## SiO2-covered 4H-SiC(11-20), O atom (bonded to 3 Si at 1.71 to 1.87 Å; 2.3 Å from the defect's centre; 0.5 Å into the 4H-SiC from the interface) at a Si vacancy (charge +1; spin moment 1 μB; 2.2 Å into the 4H-SiC from the interface) in a stack
HSE06 results
remark: one small model of the interface; includes a wider rearrangement of the stack; atoms move off their sites
intrinsic-atomic-orbital (IAO) charge of O (ground state): -0.82 e

## HfO2/SiO2/Si(001), O atom (bonded to 2 Si at 1.60 to 1.68 Å with an angle of 146°; 2.5 Å from the defect's centre; at the Si/SiO2 interface at the channel's upper face) at interstitial H (charge +1; 0.9 Å into the Si from the Si/SiO2 interface at the channel's upper face) in a stack
HSE06 results
remark: one small model of the interface
intrinsic-atomic-orbital (IAO) charge of O (ground state): -0.88 e

## a-HfO2/a-InGa3Zn2O8 stack, O atom (bonded to 1 N at 1.49 Å, 1 Ga at 1.91 Å and 1 Zn at 2.19 Å; bonded to the added N; 6.0 Å into the amorphous InGa3Zn2O8 from the other interface) at an O vacancy with added N (charge +1; 6.7 Å into the amorphous InGa3Zn2O8 from the interface) in a stack
HSE06 results
remark: one small model of the interface; includes a wider rearrangement of the stack
intrinsic-atomic-orbital (IAO) charge of O (ground state): -0.55 e

## SiO2 on Si(111), O atom (bonded to 2 Si at 1.62 to 1.66 Å with an angle of 135°; 3.5 Å from the defect's centre; 0.5 Å into the amorphous SiO2 from the interface) at a Si dangling bond (backed by three Si, a centre of the Pb family) (charge -1; 0.7 Å into the Si from the interface) in a stack
HSE06 results
remark: one small model of the interface
intrinsic-atomic-orbital (IAO) charge of O (ground state): -0.90 e

## a-Al2O3/a-InGa3Zn2O8 stack, O atom (bonded to 3 Al at 1.83 to 2.06 Å and 1 Sn at 2.18 Å; bonded to the added Sn; 2.0 Å into the amorphous Al2O3 from the interface) at Sn on Ga's site with added H (charge +2; 0.6 Å into the amorphous InGa3Zn2O8 from the interface) in a stack
HSE06 results
remark: one small model of the interface; includes a wider rearrangement of the stack; an unsure alignment
intrinsic-atomic-orbital (IAO) charge of O (ground state): -0.84 e

## a-SiO2/a-InGaZnO4 stack, O atom (bonded to 1 Si at 1.63 Å and 2 In at 2.10 to 2.47 Å; 2.9 Å from the defect's centre; 1.5 Å into the amorphous InGaZnO4 from the interface) at an O vacancy with added N (charge 0; spin moment 1 μB; 1.3 Å into the amorphous InGaZnO4 from the interface) in a stack
HSE06 results
remark: one small model of the interface
intrinsic-atomic-orbital (IAO) charge of O (ground state): -0.92 e

## o-Hf0.5Zr0.5O2(100) on a-SiO2, O atom (bonded to 2 Hf at 2.12 to 2.20 Å and 2 Zr at 2.15 to 2.21 Å; 2.4 Å from the defect's centre; 5.2 Å into the orthorhombic Hf0.5Zr0.5O2 from the interface) at an O vacancy (charge -2; 5.9 Å into the orthorhombic Hf0.5Zr0.5O2 from the interface) in a stack
HSE06 results
remark: one small model of the interface; the alloy is an ordered stand-in
intrinsic-atomic-orbital (IAO) charge of O (ground state): -0.77 e

## a-HfO2/a-Al2O3 stack, O atom (bonded to 1 Al at 1.80 Å and 3 Hf at 2.21 to 2.33 Å; 2.6 Å from the defect's centre; 1.5 Å into the amorphous HfO2 from the interface) at interstitial H (charge -1; 0.1 Å into the amorphous HfO2 from the interface) in a stack
HSE06 results
remark: one small model of the interface; includes a wider rearrangement of the stack
intrinsic-atomic-orbital (IAO) charge of O (ground state): -0.84 e

## a-Al2O3/a-In3GaZn2O8 stack, O atom (bonded to 3 Al at 1.79 to 1.86 Å; 2.7 Å from the defect's centre; 1.2 Å into the amorphous Al2O3 from the interface) at an O vacancy (charge 0; 1.1 Å into the amorphous In3GaZn2O8 from the interface) in a stack
HSE06 results
remark: one small model of the interface; includes a wider rearrangement of the stack; atoms move off their sites
intrinsic-atomic-orbital (IAO) charge of O (ground state): -0.89 e

## HfO2-on-silicon system with (001) substrate orientation, O atom (bonded to 3 Hf at 2.10 to 2.20 Å; 2.5 Å from the defect's centre; 2.4 Å into the amorphous HfO2 from the interface) at a Si dangling bond (backed by three Si) with added OH (charge 0; 0.5 Å into the amorphous HfO2 from the interface) in a stack
HSE06 results
remark: one small model of the interface
intrinsic-atomic-orbital (IAO) charge of O (ground state): -0.82 e

## a-Al2O3/a-InGaZn4O7 stack, O atom (bonded to 3 Zn at 1.84 to 2.28 Å and 1 In at 2.20 Å; 2.6 Å from the defect's centre; 2.8 Å into the amorphous InGaZn4O7 from the interface) at an O vacancy (charge +2; 2.2 Å into the amorphous InGaZn4O7 from the interface) in a stack
HSE06 results
remark: one small model of the interface
intrinsic-atomic-orbital (IAO) charge of O (ground state): -1.22 e

## Al2O3-on-germanium system with (001) substrate orientation, O atom (bonded to 1 Al at 1.90 Å and 2 Ge at 1.90 to 1.91 Å; 4.2 Å from the defect's centre; 0.6 Å into the amorphous Al2O3 from the interface) at a Ge dangling bond (backed by three Ge) with N in place of the Ge (charge 0; 1.2 Å into the Ge from the interface) in a stack
HSE06 results
remark: one small model of the interface
intrinsic-atomic-orbital (IAO) charge of O (ground state): -0.77 e

## o-Hf0.5Zr0.5O2(100) on a-Al2O3, O atom (bonded to 1 O at 1.22 Å, 1 Hf at 2.44 Å and 1 Zr at 2.63 Å; bonded to the added O; 0.2 Å into the amorphous Al2O3 from the interface) at interstitial O (charge +2; spin moment 2 μB; 0.6 Å into the amorphous Al2O3 from the interface) in a stack
HSE06 results
remark: one small model of the interface; the alloy is an ordered stand-in; a lower structure may be missing
intrinsic-atomic-orbital (IAO) charge of O (ground state): -0.06 e

## HfO2/SiO2 on Si0.75Ge0.25(001) strained to Si, O atom (bonded to 2 Si at 1.65 to 1.66 Å with an angle of 142°; 2.1 Å from the defect's centre; 0.1 Å into the Si0.75Ge0.25 from the Si0.75Ge0.25/SiO2 interface at the channel's upper face) at a Si dangling bond (backed by one Ge, one O and one Si) with added F (charge 0; 0.2 Å into the Si0.75Ge0.25 from the Si0.75Ge0.25/SiO2 interface at the channel's upper face) in a stack
HSE06 results
remark: one small model of the interface; the alloy is an ordered stand-in
intrinsic-atomic-orbital (IAO) charge of O (ground state): -0.89 e

## a-HfO2/a-SiO2 stack, O atom (bonded to 1 H at 0.97 Å and 3 Hf at 2.21 to 2.83 Å; bonded to the added H; 1.8 Å into the amorphous HfO2 from the interface) at an O vacancy with added H (charge +3; 0.9 Å into the amorphous HfO2 from the interface) in a stack
HSE06 results
remark: one small model of the interface; includes a wider rearrangement of the stack; atoms move off their sites; the passivant doesn't stay bonded at the defect
intrinsic-atomic-orbital (IAO) charge of O (ground state): -0.83 e

## a-Al2O3/a-InGaZnO4 stack, O atom (bonded to 1 W at 1.82 Å, 1 Ga at 1.94 Å and 1 In at 2.40 Å; bonded to the added W; 2.5 Å into the amorphous InGaZnO4 from the interface) at W on Ga's site with added F (charge +2; at the interface) in a stack
HSE06 results
remark: one small model of the interface; includes a wider rearrangement of the stack; atoms move off their sites
intrinsic-atomic-orbital (IAO) charge of O (ground state): -0.69 e

## Al2O3-covered 4H-SiC(0001), O atom (bonded to 4 Al at 1.81 to 2.13 Å; 2.3 Å from the defect's centre; 5.0 Å into the amorphous Al2O3 from the interface at the Si face (0001) of 4H-SiC) at an O vacancy (charge 0; 5.3 Å into the amorphous Al2O3 from the interface at the C face (000-1) of 4H-SiC) in a stack
HSE06 results
remark: one small model of the interface
intrinsic-atomic-orbital (IAO) charge of O (ground state): -0.86 e

## SiO2 on the polar faces of GaN, added O atom (bonded to 4 Ga at 1.98 to 2.22 Å; 1.4 Å into the GaN from the interface at the Ga face (0001) of GaN) at an N vacancy with added O (charge 0; spin moment 1 μB; 1.4 Å into the GaN from the interface at the Ga face (0001) of GaN) in a stack
HSE06 results
remark: one small model of the interface
intrinsic-atomic-orbital (IAO) charge of O (ground state): -0.71 e